Computed values

r2SCAN predicts that La4PtSi3 (Pmm2) has a Js of 0.062 T and a Fermi-level spin polarization of -15 %.